## Cu3VO4 (copper(I) vanadate) (space group I-42m, No. 121), temperature: 900, doping: 19
scattering in proportion to the density of states in r²SCAN results
n-type Seebeck coefficient S (10¹⁹ cm⁻³, 900 K, DOS-proportional scattering): -320 uV/K
thermoelectric power for 10¹⁹ holes/cm³ at 900 K in the DOS scattering model: 594 uV/K